Relaxed structures from a DFT study of interstitial C near the interface of SiO2 on the polar faces of 4H-SiC (model 3)

They can include metastable forms and reference structures, such as a clean host or a free molecule. Learned potentials proposed many of the starting structures, and made any amorphous part.

A periodic cell (C92H8O62Si119, net moment 2 μB), relaxed in r2SCAN:
281
Lattice="11.0972 0 0 -0.4268 11.089 0 -0.2774 0.1456 26.3739" pbc="T T T"
C 4.122 4.496 0.592
C 3.269 7.486 0.593
C 0.032 0.051 0.74
C 8.03 0.785 0.667
C 5.026 1.523 0.692
C 1.955 2.183 0.745
C 10.126 3.01 0.725
C 7.134 3.762 0.677
C 1.151 5.219 0.74
C 5.507 9.643 0.677
C 9.294 5.966 0.789
C 6.31 6.707 0.757
C 0.329 8.171 0.787
C 8.506 8.978 0.814
C 2.408 10.408 0.832
Si 3.713 2.751 1.225
Si 9.768 1.261 1.27
Si 6.735 2.024 1.305
Si 0.723 3.495 1.331
Si 8.847 4.241 1.319
Si 5.847 4.979 1.3
Si 2.863 5.737 1.26
Si 8.026 7.201 1.341
Si 5.01 7.939 1.3
Si 4.184 10.882 1.276
Si -0.108 6.454 1.364
Si 2.023 8.657 1.373
Si 10.225 9.444 1.4
Si 7.172 10.181 1.366
Si 1.62 0.542 1.612
C 9.726 1.271 3.197
C 6.724 2.016 3.195
C 3.719 2.757 3.158
C 0.743 3.494 3.225
C 8.852 4.232 3.214
C 5.856 4.976 3.19
C 2.882 5.725 3.173
C -0.1 6.455 3.248
C 8.013 7.212 3.228
C 5.007 7.936 3.197
C 7.163 10.158 3.238
C 4.165 10.883 3.194
C 2.035 8.662 3.259
C 10.173 9.421 3.279
C 1.61 0.538 3.403
Si 6.298 0.292 3.845
Si 8.436 2.504 3.834
Si 5.434 3.25 3.815
Si 2.456 3.996 3.824
Si 7.573 5.47 3.836
Si 4.58 6.21 3.829
Si 6.721 8.427 3.848
Si 3.34 1.043 3.88
Si 0.308 1.788 3.903
Si 10.562 4.731 3.859
Si 1.607 6.938 3.868
Si 9.723 7.691 3.877
Si 3.739 9.164 3.859
Si 0.763 9.881 3.942
Si 8.876 10.647 3.871
C 6.299 0.286 5.74
C 8.435 2.504 5.734
C 5.44 3.248 5.717
C 2.46 3.993 5.73
C 7.575 5.468 5.734
C 4.584 6.209 5.728
C 6.719 8.421 5.743
C 3.327 1.038 5.769
C 0.318 1.78 5.784
C 10.569 4.732 5.754
C 1.608 6.943 5.762
C 9.717 7.688 5.77
C 3.737 9.165 5.756
C 0.758 9.893 5.816
C 8.867 10.64 5.764
Si 5.863 4.976 6.35
Si 1.608 0.545 6.405
Si 9.711 1.276 6.385
Si 6.722 2.014 6.351
Si 3.739 2.766 6.368
Si 0.755 3.506 6.385
Si 8.861 4.235 6.359
Si 2.885 5.713 6.375
Si -0.098 6.457 6.391
Si 8.005 7.193 6.371
Si 5.012 7.928 6.373
Si 2.038 8.661 6.41
Si 10.14 9.407 6.415
Si 7.154 10.141 6.373
Si 4.169 10.886 6.383
C 6.72 2.009 8.235
C 8.868 4.239 8.242
C 5.86 4.976 8.238
C 1.602 0.543 8.299
C 9.714 1.27 8.262
C 3.733 2.763 8.251
C 0.759 3.503 8.275
C 2.88 5.714 8.268
C -0.094 6.466 8.283
C 8.01 7.194 8.257
C 5.008 7.923 8.263
C 2.032 8.664 8.301
C 10.142 9.41 8.307
C 7.156 10.131 8.262
C 4.161 10.881 8.266
Si 7.151 3.744 8.841
Si 8.007 0.772 8.87
Si 5.003 1.526 8.872
Si 2.039 2.271 8.919
Si 10.144 2.993 8.879
Si 4.151 4.48 8.892
Si 1.178 5.229 8.916
Si 9.295 5.97 8.887
Si 6.305 6.702 8.876
Si 3.304 7.428 8.927
Si 8.44 8.906 8.93
Si 5.444 9.646 8.89
Si 2.455 10.39 8.919
Si 10.56 11.136 8.938
Si 0.325 8.186 8.952
C 8.002 0.759 10.746
C 7.152 3.747 10.706
C 4.994 1.523 10.754
C 2.045 2.273 10.825
C 10.145 2.982 10.76
C 4.141 4.481 10.787
C 1.171 5.231 10.816
C 9.309 5.974 10.773
C 6.312 6.705 10.757
C 3.295 7.423 10.838
C 8.451 8.896 10.848
C 5.442 9.638 10.776
C 2.452 10.391 10.813
C 0.329 8.199 10.876
C 10.553 11.142 10.852
Si 6.719 2.012 11.291
Si 8.872 4.236 11.313
Si 5.866 4.978 11.325
Si 1.606 0.545 11.444
Si 9.666 1.284 11.441
Si 0.741 3.5 11.411
Si 5.019 7.908 11.404
Si 7.151 10.129 11.406
Si 4.169 10.88 11.389
Si 3.761 2.767 11.465
Si 2.865 5.694 11.483
Si -0.095 6.467 11.47
Si 8.016 7.151 11.451
Si 2.044 8.683 11.501
Si 10.144 9.428 11.536
C 6.715 1.993 13.101
C 8.897 4.247 13.133
C 5.844 4.988 13.148
C 1.61 0.572 13.327
C 0.719 3.499 13.288
C 5.021 7.876 13.28
C 7.136 10.106 13.286
C 4.188 10.875 13.266
C 9.617 1.297 13.374
C 3.796 2.771 13.436
C 2.853 5.672 13.445
C -0.077 6.471 13.388
C 8.016 7.107 13.384
C 2.074 8.706 13.438
C 10.148 9.454 13.514
Si 6.313 0.33 13.78
Si 3.365 1.016 13.909
Si 0.252 1.781 13.854
Si 8.281 2.649 13.87
Si 5.645 3.293 13.9
Si 10.519 4.73 13.866
Si 7.532 5.26 13.894
Si 4.613 6.139 13.89
Si 6.728 8.348 13.874
Si 2.402 3.903 14.033
Si 9.706 7.668 14.037
Si 3.845 9.159 13.962
Si 8.768 10.665 14.035
Si 1.626 6.983 14.054
Si 0.813 9.98 14.086
C 7.16 3.724 15.121
O 6.408 0.567 15.395
O 3.454 0.837 15.53
O 0.159 1.831 15.473
O 10.252 4.703 15.492
O 4.768 5.953 15.515
H 9.692 7.612 15.519
O 6.67 8.25 15.503
O 4.201 9.168 15.594
O 2.117 3.607 15.67
O 1.671 7.178 15.697
O 1.064 10.215 15.731
O 8.425 10.728 15.67
H 7.171 3.724 16.207
Si 1.116 2.596 16.523
Si 5.51 8.772 16.514
Si 7.065 11.149 16.48
Si 2.471 0.127 16.599
Si 10.502 4.737 17.076
Si 4.586 6.094 17.11
Si 1.701 6.773 17.27
O 6.267 9.979 17.296
O 1.786 1.398 17.356
O 7.809 1.282 17.48
O 0.152 3.388 17.54
O 0.381 5.917 17.522
O 3.044 5.916 17.532
O 5.108 7.579 17.529
O 2.835 10.505 17.804
O 5.42 4.944 17.863
O 9.141 5.005 17.918
O 1.659 7.891 18.438
O 9.617 7.425 18.806
Si 7.54 1.755 18.985
O 6.94 3.26 19.105
Si 5.576 4.133 19.248
Si 9.245 5.884 19.275
Si 2.768 10.553 19.422
O 4.353 3.132 19.541
C 10.237 8.262 19.619
O 6.511 0.732 19.721
O 8.961 1.699 19.77
Si 0.929 8.401 19.818
O 4.018 9.612 19.858
O 7.844 6.069 19.996
O 1.38 9.94 19.969
O 3.193 0.931 20.085
O 10.348 5.197 20.254
O 5.559 5.175 20.498
O 5.942 7.846 20.613
Si 3.861 2.213 20.782
Si 6.556 6.38 20.9
Si 4.854 8.963 21.074
O 1.386 7.65 21.194
Si 6.292 0.666 21.338
Si 9.071 1.726 21.379
O 5.069 1.653 21.714
O 2.91 3.083 21.749
O 9.492 3.206 21.829
Si 10.361 4.56 21.753
O 5.614 10.217 21.79
O 10.116 0.655 21.981
O 7.626 1.298 21.999
O 2.883 5.755 22.099
O 3.828 8.214 22.062
Si 2.505 7.321 22.311
O 0.723 4.3 22.364
O 6.997 6.261 22.45
Si 2.324 4.322 22.6
O 9.604 5.622 22.683
O 8.732 9.636 23.255
Si 8.239 5.962 23.434
Si 9.491 11.061 23.429
O 2.024 7.614 23.869
O -0.137 11.03 24.103
O 2.721 4.221 24.188
O 8.625 7.262 24.291
Si 8.045 8.736 24.413
O 9.022 0.839 24.453
O 7.869 4.842 24.514
O 6.437 8.616 24.514
O 5.317 4.197 24.595
O 7.096 2.413 24.669
O 3.948 9.132 24.7
O 5.96 11.097 24.665
O 4.087 6.433 24.766
Si 3.932 4.846 25.098
Si 3.165 7.748 25.064
Si 7.588 0.987 25.189
Si 6.777 3.876 25.199
Si 5.381 9.675 25.196
Si 0.814 0.392 25.555
O 1.358 1.967 25.697
O 8.537 9.422 25.785
O 1.736 10.545 25.782
H 4.759 1.65 25.967
H 9.88 3.181 26.001
H 0.82 5.358 26.014
H 6.05 6.855 26.035
H 9.052 6.126 26.074
H 0.054 8.328 26.063

A periodic cell (C92H8O62Si119, charge -2), relaxed in r2SCAN:
281
Lattice="11.0972 0 0 -0.4268 11.089 0 -0.2774 0.1456 26.3739" pbc="T T T"
C 4.116 4.5 0.635
C 3.309 7.485 0.616
C 0.048 0.064 0.738
C 8.044 0.811 0.653
C 5.031 1.533 0.705
C 10.137 3.028 0.717
C 7.122 3.772 0.684
C 1.167 5.235 0.744
C 5.526 9.664 0.677
C 1.965 2.193 0.754
C 9.304 5.977 0.774
C 6.323 6.722 0.771
C 0.35 8.181 0.781
C 8.528 8.987 0.802
C 2.424 10.418 0.833
Si 3.72 2.761 1.242
Si 9.781 1.277 1.256
Si 6.741 2.037 1.302
Si 0.734 3.512 1.325
Si 8.845 4.253 1.298
Si 5.844 4.994 1.307
Si 2.877 5.749 1.277
Si 8.038 7.214 1.331
Si 5.03 7.956 1.305
Si 7.193 10.2 1.344
Si 4.199 10.892 1.275
Si -0.097 6.466 1.35
Si 2.048 8.66 1.359
Si 10.242 9.455 1.387
Si 1.631 0.55 1.609
C 9.736 1.286 3.19
C 6.731 2.028 3.197
C 3.725 2.766 3.173
C 0.751 3.508 3.225
C 8.857 4.246 3.204
C 5.861 4.99 3.2
C 2.888 5.738 3.19
C -0.093 6.468 3.242
C 8.024 7.225 3.224
C 5.021 7.953 3.205
C 7.178 10.172 3.227
C 4.174 10.894 3.197
C 2.047 8.674 3.256
C 10.185 9.434 3.273
C 1.62 0.55 3.404
Si 6.308 0.303 3.839
Si 8.443 2.518 3.825
Si 5.44 3.263 3.817
Si 2.462 4.009 3.828
Si 10.567 4.745 3.849
Si 7.58 5.484 3.829
Si 4.588 6.226 3.832
Si 6.733 8.442 3.841
Si 3.349 1.053 3.882
Si 0.316 1.801 3.896
Si 1.613 6.953 3.866
Si 9.732 7.705 3.869
Si 3.749 9.176 3.857
Si 0.774 9.893 3.935
Si 8.888 10.661 3.86
C 6.304 0.299 5.736
C 8.439 2.519 5.729
C 5.444 3.262 5.719
C 2.464 4.006 5.734
C 10.573 4.746 5.748
C 7.579 5.483 5.729
C 4.589 6.224 5.731
C 6.726 8.436 5.739
C 3.332 1.05 5.77
C 0.323 1.794 5.779
C 1.612 6.958 5.762
C 9.722 7.702 5.763
C 3.742 9.18 5.756
C 0.764 9.907 5.811
C 8.872 10.654 5.757
Si 6.725 2.028 6.347
Si 5.867 4.99 6.348
Si 1.613 0.558 6.401
Si 9.714 1.291 6.378
Si 3.743 2.779 6.369
Si 0.758 3.52 6.381
Si 8.864 4.25 6.352
Si 2.888 5.728 6.375
Si -0.095 6.472 6.385
Si 8.01 7.207 6.364
Si 5.017 7.944 6.371
Si 2.042 8.676 6.408
Si 10.145 9.421 6.406
Si 7.159 10.155 6.367
Si 4.174 10.9 6.382
C 6.718 2.025 8.23
C 8.867 4.253 8.234
C 5.859 4.991 8.235
C 8.01 7.209 8.249
C 1.603 0.559 8.293
C 9.713 1.285 8.254
C 3.732 2.778 8.251
C 0.758 3.519 8.269
C 2.881 5.73 8.266
C -0.094 6.481 8.275
C 5.008 7.939 8.26
C 2.034 8.68 8.297
C 10.143 9.425 8.296
C 7.154 10.146 8.255
C 4.161 10.898 8.264
Si 7.15 3.759 8.837
Si 10.986 0.063 8.929
Si 8.004 0.788 8.863
Si 5 1.542 8.877
Si 2.036 2.287 8.918
Si 10.142 3.009 8.873
Si 4.149 4.495 8.894
Si 1.177 5.245 8.912
Si 9.294 5.985 8.88
Si 6.304 6.717 8.873
Si 3.303 7.444 8.927
Si 0.327 8.203 8.944
Si 8.441 8.922 8.92
Si 5.441 9.663 8.888
Si 2.455 10.407 8.918
C 7.991 0.777 10.732
C 10.137 3 10.748
C 7.148 3.761 10.698
C 10.975 0.07 10.835
C 4.984 1.541 10.76
C 2.036 2.293 10.821
C 4.136 4.495 10.787
C 1.168 5.248 10.807
C 9.306 5.989 10.761
C 6.307 6.72 10.751
C 3.289 7.439 10.835
C 8.447 8.913 10.829
C 5.432 9.655 10.772
C 2.446 10.411 10.811
C 0.328 8.218 10.861
Si 6.712 2.029 11.293
Si 8.866 4.252 11.312
Si 5.864 4.991 11.326
Si 1.597 0.565 11.441
Si 9.657 1.298 11.424
Si 0.73 3.52 11.408
Si 8.013 7.167 11.441
Si 5.013 7.923 11.403
Si 7.145 10.145 11.39
Si 4.16 10.898 11.401
Si 3.748 2.785 11.48
Si 2.861 5.707 11.487
Si -0.098 6.486 11.459
Si 2.04 8.703 11.501
Si 10.14 9.445 11.517
C 6.703 2.009 13.099
C 8.887 4.262 13.126
C 5.842 4.997 13.14
C 1.595 0.596 13.319
C 9.601 1.305 13.335
C 0.697 3.524 13.278
C 5.014 7.891 13.273
C 7.127 10.12 13.259
C 4.174 10.893 13.282
C 2.847 5.685 13.441
C -0.079 6.498 13.361
C 8.015 7.124 13.358
C 2.068 8.73 13.435
C 3.774 2.79 13.456
C 10.143 9.469 13.476
Si 6.309 0.343 13.774
Si 0.224 1.802 13.829
Si 6.729 8.362 13.848
Si 3.343 1.034 13.935
Si 8.273 2.664 13.873
Si 5.637 3.31 13.917
Si 10.501 4.768 13.865
Si 7.528 5.274 13.905
Si 4.614 6.148 13.886
Si 1.623 7.001 14.042
Si 9.703 7.689 14.014
Si 3.842 9.17 13.979
Si 8.766 10.672 13.995
Si 2.364 3.922 14.054
Si 0.793 10.005 14.079
C 7.159 3.735 15.121
O 6.425 0.554 15.386
O 0.06 1.861 15.435
O 10.215 4.835 15.475
O 4.815 5.956 15.496
H 9.694 7.651 15.494
O 6.694 8.267 15.47
O 3.39 0.853 15.555
O 4.218 9.153 15.607
O 8.443 10.693 15.624
O 2 3.643 15.677
O 1.691 7.188 15.668
O 0.987 10.265 15.717
H 7.171 3.733 16.206
Si 0.94 2.665 16.525
Si 5.546 8.758 16.509
Si 7.099 11.126 16.457
Si 2.359 0.19 16.624
Si 10.44 4.898 17.081
Si 4.667 6.073 17.104
O 1.648 1.476 17.338
Si 1.773 6.791 17.252
O 6.299 9.967 17.279
O 7.897 1.243 17.43
O -0.126 3.412 17.477
O 0.58 5.79 17.505
O 3.13 5.963 17.508
O 5.217 7.548 17.517
O 5.445 4.87 17.82
O 9.192 5.586 17.825
O 2.671 10.575 17.847
O 1.645 7.942 18.345
Si 7.633 1.691 18.951
O 7.018 3.188 18.985
Si 5.693 4.086 19.221
O 10.295 7.714 19.205
Si 9.415 6.344 19.296
Si 2.515 10.532 19.475
O 4.448 3.128 19.61
O 6.581 0.672 19.661
O 9.042 1.619 19.715
O 7.926 6.791 19.749
Si 0.71 8.171 19.736
O 3.837 9.695 19.908
O 1.131 9.792 19.882
O 3.011 0.946 20.128
O 10.022 5.146 20.177
O 5.926 5.184 20.379
O 5.681 7.834 20.55
Si 6.675 6.582 20.731
Si 3.859 2.167 20.797
Si 4.685 8.989 21.086
Si 6.365 0.619 21.281
Si 9.181 1.825 21.326
C 0.925 7.344 21.318
O 5.082 1.528 21.649
O 9.718 3.245 21.66
O 5.622 10.174 21.745
O 3.047 3.078 21.843
Si 10.465 4.869 21.766
O 7.684 1.33 21.915
O -0.096 6.557 21.91
O 10.151 0.669 21.952
O 3.623 8.303 22.078
O 0.794 4.207 22.286
O 3.012 5.741 22.253
O 7.173 6.487 22.269
Si 2.371 7.272 22.363
Si 2.344 4.314 22.627
O 9.412 5.136 23.013
O 8.789 9.654 23.235
Si 8.175 5.992 23.429
Si 9.53 11.088 23.382
O 2.048 7.52 24.013
O -0.107 11.059 24.095
O 8.717 7.281 24.245
O 2.621 4.215 24.268
Si 8.134 8.746 24.393
O 9.053 0.811 24.454
O 6.522 8.681 24.535
O 7.36 5.193 24.572
O 7.301 2.536 24.659
O 5.147 3.884 24.69
O 4.023 9.078 24.717
O 5.954 11.175 24.68
O 4.189 6.356 24.833
Si 3.877 4.779 25.124
Si 3.247 7.681 25.083
Si 7.627 1.047 25.157
Si 6.679 3.9 25.202
Si 5.427 9.708 25.185
Si 0.834 0.408 25.542
O 1.376 1.979 25.712
O 8.626 9.408 25.787
O 1.759 10.566 25.785
H 4.752 1.67 25.981
H 9.897 3.198 25.992
H 0.85 5.378 26.018
H 9.057 6.15 26.056
H 6.065 6.857 26.051
H 0.08 8.332 26.057

A periodic cell (C92H8O62Si119, charge -2), relaxed in r2SCAN:
281
Lattice="11.0972 0 0 -0.4268 11.089 0 -0.2774 0.1456 26.3739" pbc="T T T"
C 4.111 4.503 0.617
C 3.304 7.488 0.62
C 0.044 0.063 0.736
C 8.042 0.807 0.656
C 5.028 1.533 0.699
C 1.961 2.196 0.745
C 10.133 3.026 0.717
C 7.118 3.771 0.676
C 1.163 5.235 0.742
C 5.525 9.66 0.681
C 9.301 5.977 0.776
C 6.32 6.722 0.766
C 0.346 8.182 0.783
C 8.523 8.99 0.812
C 2.422 10.42 0.833
Si 3.714 2.76 1.237
Si 9.779 1.277 1.266
Si 6.738 2.032 1.311
Si 0.731 3.512 1.331
Si 8.845 4.252 1.306
Si 5.841 4.997 1.308
Si 2.872 5.749 1.284
Si 8.036 7.213 1.338
Si 5.03 7.954 1.319
Si 4.198 10.892 1.285
Si -0.099 6.466 1.359
Si 2.044 8.664 1.371
Si 10.24 9.456 1.399
Si 7.188 10.201 1.362
Si 1.628 0.555 1.611
C 9.736 1.287 3.192
C 6.732 2.028 3.195
C 3.726 2.768 3.162
C 0.752 3.508 3.224
C 8.857 4.246 3.202
C 5.86 4.988 3.194
C 2.889 5.738 3.188
C -0.093 6.469 3.243
C 8.025 7.224 3.223
C 5.023 7.952 3.209
C 7.178 10.172 3.235
C 4.175 10.895 3.196
C 2.049 8.673 3.256
C 10.186 9.436 3.275
C 1.62 0.553 3.401
Si 6.308 0.306 3.842
Si 8.444 2.519 3.829
Si 5.443 3.261 3.82
Si 2.463 4.008 3.828
Si 7.582 5.481 3.833
Si 4.591 6.224 3.834
Si 6.736 8.442 3.849
Si 3.354 1.054 3.884
Si 0.318 1.802 3.899
Si 10.569 4.745 3.851
Si 1.614 6.953 3.869
Si 9.734 7.704 3.874
Si 3.751 9.178 3.86
Si 0.778 9.893 3.939
Si 8.889 10.662 3.866
C 6.312 0.299 5.736
C 8.448 2.518 5.728
C 5.452 3.261 5.717
C 2.472 4.004 5.731
C 10.58 4.745 5.747
C 7.588 5.483 5.729
C 4.597 6.222 5.73
C 6.735 8.434 5.741
C 3.34 1.05 5.767
C 0.331 1.793 5.779
C 1.62 6.956 5.761
C 9.73 7.701 5.764
C 3.751 9.178 5.755
C 0.772 9.907 5.809
C 8.881 10.654 5.759
Si 6.733 2.029 6.35
Si 1.623 0.558 6.402
Si 9.723 1.292 6.382
Si 3.752 2.778 6.371
Si 0.766 3.52 6.383
Si 8.871 4.249 6.356
Si 5.877 4.988 6.351
Si 2.896 5.725 6.376
Si -0.088 6.471 6.389
Si 8.019 7.206 6.37
Si 5.026 7.942 6.372
Si 2.05 8.676 6.409
Si 10.155 9.42 6.407
Si 7.167 10.155 6.37
Si 4.181 10.9 6.384
C 6.727 2.027 8.231
C 8.875 4.254 8.236
C 5.869 4.992 8.236
C 1.611 0.559 8.291
C 9.721 1.288 8.257
C 3.739 2.78 8.253
C 0.765 3.521 8.269
C 2.889 5.73 8.265
C -0.087 6.481 8.278
C 8.019 7.21 8.253
C 5.017 7.939 8.259
C 2.042 8.679 8.296
C 10.153 9.426 8.294
C 7.163 10.148 8.254
C 4.169 10.899 8.263
Si 7.16 3.761 8.842
Si 10.995 0.064 8.93
Si 8.012 0.79 8.866
Si 5.01 1.544 8.876
Si 2.041 2.288 8.919
Si 10.15 3.012 8.88
Si 4.16 4.497 8.895
Si 1.185 5.246 8.914
Si 9.303 5.984 8.886
Si 6.312 6.717 8.877
Si 3.312 7.445 8.925
Si 0.334 8.203 8.944
Si 8.451 8.927 8.92
Si 5.45 9.664 8.886
Si 2.462 10.408 8.914
C 8.001 0.782 10.734
C 7.16 3.766 10.704
C -0.112 0.072 10.833
C 4.996 1.544 10.758
C 2.041 2.296 10.817
C 10.145 3.005 10.756
C 4.15 4.5 10.787
C 1.177 5.25 10.81
C 9.314 5.991 10.769
C 6.316 6.721 10.753
C 3.299 7.442 10.832
C 8.459 8.92 10.821
C 5.444 9.657 10.767
C 2.454 10.413 10.806
C 0.335 8.219 10.863
Si 6.723 2.035 11.3
Si 8.874 4.255 11.334
Si 5.878 4.992 11.338
Si 1.604 0.568 11.435
Si 9.669 1.3 11.428
Si 0.737 3.522 11.413
Si 8.022 7.177 11.44
Si 5.025 7.925 11.397
Si 7.158 10.15 11.386
Si 4.171 10.899 11.389
Si 3.756 2.79 11.471
Si 2.875 5.708 11.479
Si -0.091 6.485 11.463
Si 2.05 8.704 11.492
Si 10.147 9.45 11.516
C 6.717 2.013 13.104
C 8.9 4.264 13.152
C 5.862 4.995 13.15
C 1.608 0.594 13.318
C 9.619 1.305 13.338
C 0.71 3.527 13.29
C 8.028 7.138 13.344
C 5.027 7.896 13.269
C 7.141 10.125 13.256
C 4.182 10.891 13.268
C 3.782 2.794 13.429
C 2.861 5.686 13.433
C -0.069 6.499 13.374
C 2.08 8.727 13.43
C 10.157 9.472 13.487
Si 6.316 0.344 13.754
Si 0.238 1.802 13.829
Si 6.745 8.368 13.832
Si 3.36 1.043 13.9
Si 8.28 2.664 13.903
Si 5.65 3.307 13.941
Si 10.513 4.769 13.882
Si 4.631 6.15 13.865
Si 2.386 3.922 14.035
Si 7.541 5.28 13.952
Si 1.639 6.996 14.023
Si 9.707 7.692 14.01
Si 3.854 9.171 13.965
Si 8.777 10.68 13.991
Si 0.811 10.003 14.069
C 7.164 3.717 15.142
O 6.394 0.517 15.376
O 0.097 1.862 15.446
O 3.425 0.887 15.527
O 10.267 4.842 15.519
O 4.811 5.973 15.487
H 9.691 7.644 15.494
O 6.707 8.284 15.463
O 4.216 9.148 15.604
O 8.444 10.715 15.631
O 2.046 3.646 15.678
O 1.731 7.165 15.663
O 1.041 10.255 15.717
H 7.175 3.72 16.225
Si 7.08 11.12 16.432
Si 1.004 2.655 16.514
Si 5.552 8.762 16.49
Si 2.421 0.197 16.583
Si 10.514 4.884 17.111
Si 4.701 6.075 17.082
Si 1.836 6.775 17.227
O 1.702 1.459 17.336
O 6.303 9.963 17.287
O 7.815 1.255 17.422
O -0.019 3.415 17.515
O 3.173 5.936 17.534
O 5.233 7.551 17.514
O 0.609 5.836 17.559
O 5.501 4.88 17.805
O 2.799 10.61 17.799
O 9.291 5.488 17.987
O 1.758 7.955 18.32
Si 7.547 1.666 18.935
O 7.031 3.196 19.058
O 10.369 7.754 19.149
Si 5.715 4.13 19.217
Si 9.529 6.373 19.363
Si 2.527 10.6 19.397
O 4.449 3.207 19.631
Si 0.758 8.322 19.579
O 6.452 0.705 19.667
O 8.959 1.485 19.706
O 1.051 9.953 19.665
O 8.052 6.785 19.86
O 3.722 9.654 19.965
O 3.03 0.994 20.079
O 5.953 5.251 20.355
O 10.273 5.331 20.375
O 5.761 7.909 20.497
Si 6.714 6.63 20.737
Si 3.823 2.23 20.774
Si 4.688 8.98 21.069
Si 6.249 0.636 21.288
Si 9.07 1.638 21.305
C 0.929 7.745 21.363
O 9.518 3.13 21.62
O 5.013 1.597 21.682
O 2.908 3.115 21.767
Si 10.3 4.528 21.773
O 5.533 10.202 21.75
O 7.606 1.252 21.933
O -0.2 7.61 21.943
O 10.126 0.618 21.964
O 2.814 5.777 22.121
O 3.747 8.202 22.109
O 7.124 6.506 22.299
O 0.674 4.258 22.361
Si 2.397 7.345 22.411
Si 2.267 4.338 22.612
O 9.463 5.287 22.9
O 8.743 9.645 23.248
Si 8.164 6.021 23.427
Si 9.516 11.053 23.422
O 2.037 7.561 24.018
O -0.113 11.047 24.098
O 2.626 4.254 24.212
O 8.7 7.279 24.267
O 9.043 0.834 24.439
Si 8.097 8.741 24.416
O 7.455 5.1 24.525
O 6.488 8.648 24.533
O 7.247 2.499 24.648
O 5.158 3.94 24.65
O 4.003 9.095 24.716
O 5.965 11.145 24.669
O 4.152 6.375 24.792
Si 3.876 4.798 25.122
Si 3.238 7.705 25.117
Si 7.617 1.029 25.176
Si 6.677 3.881 25.206
Si 5.417 9.698 25.204
Si 0.829 0.405 25.555
O 1.364 1.982 25.694
O 8.586 9.429 25.788
O 1.757 10.567 25.779
H 4.752 1.662 25.975
H 9.893 3.193 25.992
H 0.842 5.382 26.016
H 6.061 6.864 26.046
H 9.058 6.147 26.06
H 0.073 8.338 26.059
